DFT results

DFT (r2SCAN) run on Sc2Pt2GeSi3 in Cm, No. 8 finished: mean atomic volume = 16.3 Å^3/atom
r2SCAN+rVV10 run on MgSnTe2 in P3m1 finished: mean atomic volume = 33.7 Å^3/atom
DFT (r2SCAN) run on AcPd4Cd in F-43m finished: mean atomic volume = 19.4 Å^3/atom
DFT (r2SCAN) run on intermetallic YRhPt4 in Cmmm, No. 65 finished: mean atomic volume = 17.7 Å^3/atom
r2SCAN+rVV10 run on Cs2MnPo2S6 in P63/mcm finished: mean atomic volume = 29.8 Å^3/atom
r2SCAN+U run on RbNaCoO3 in C2/c finished: mean atomic volume = 14.1 Å^3/atom
DFT (r2SCAN) run on scandium cobalt germanide ScCoGe3 in Cmmm, No. 65 finished: mean atomic volume = 16.8 Å^3/atom
DFT (r2SCAN) run on neodymium cobalt silicide NdCo9Si4 in I4/mcm, No. 140 finished: mean atomic volume = 12.2 Å^3/atom